DFT results

| formula | space group | case | theory | remark | electron affinity (EA) [eV] |
|---|---|---|---|---|---|
| Li₂SnS₃ (101) | C2/c | Li₂SnS₃-terminated, with Li₂SnS₃ beneath, from the bulk band edges | r2SCAN | - | 4.28 |
| ErPtSb (311) | F4̄3m | Er-terminated, with Sb beneath, from the bulk band edges | HSE06 | 4f levels left out | 2.31 |
| VRuAs | F-43m | (311) surface, ending in Ru over As, from the bulk band edges | r2SCAN | - | 3.86 |
| BaCu(PO4)F | P212121 | (010) surface, ending in half a plane of O over half a plane of O, Cu, O, P, F, BaO, BaO, F, P, O, Cu, 2 O, 2 O and Cu, from the bulk band edges | r2SCAN | - | 5.24 |
| InSb(P₂O₇)₂ (010) | Pna2₁ | O-terminated, with O and PO beneath, from the bulk band edges | r2SCAN | - | 6.10 |
| sinhalite (MgAlBO₄) | - | (121) surface, terminated by O (out of Mg₂BO₃), with half a layer of O, 3 O, Mg₂BO₂ (out of Mg₂BO₃) and Al₄B₂O₂ beneath, from the bulk band edges | HSE06 | - | 0.80 |
| Bi2NiGaO6 | R3 | (0001) surface, ending in Bi over 3 O, from the bulk band edges | r2SCAN | - | 4.00 |
| KLiBeF₄ (101̄0) | P6₃ | F-terminated, with 2 K beneath, from the bulk band edges | HSE06 | - | -0.11 |